First-principles data

According to RPBE on rescaled rev-vdW-DF2 geometries, inward diffusion of O on Ru/Si-terminated RuSi (110) (CsCl type) (adsorbed oxygen at 9.6 atoms per nm² (7 per cell), only the most loosely bound atom leaving the adlayer, from its most favorable surface site to its most favorable site at most 2.15 Å below the surface) (remark: not checked against measurements; the layer reconstructs the surface, and other reconstructions may be lower; metastable, as a structure with another adatom moved lies lower; a whole plane shifted sideways, so it may depend on the slab's size; the saddle leads to a state with another adatom moved; not the effective barrier, as the route passes a lower minimum that would trap the atom) has a saddle-point energy relative to the initial site, ZPE not included of 1.00 eV.